First-principles data

- HfNb2N in P4/nmm, +3% biaxial strain in the (001) plane, other dimensions held: PET-MAD-S 1.6 (machine-learned potential) frequency of the lowest Γ-point optical mode (negative values denote imaginary frequencies) 63.64 cm-1
- Ce2N2S in P-3m1, no. 164: RPA@r2SCAN enthalpy of formation -1.90 eV/atom
- ScYAlN3 in P-3m1: r2SCAN meta-GGA frequency of the lowest Γ-point optical mode (negative values denote imaginary frequencies) 84.57 cm-1, Tr(κL)/3 at 300 K 5.904 W/(m K), in-plane (⊥ c) lattice thermal conductivity at 300 K 6.029 W/(m K), c-axis κ_lat at 300 K 5.654 W/(m K), average κL at 300 K (isotopically pure) 5.905 W/(m K)
- MgHg2Pb2S5 in Imm2: LDA+U direction-averaged hole mass mh (harmonic mean) 0.823 m_0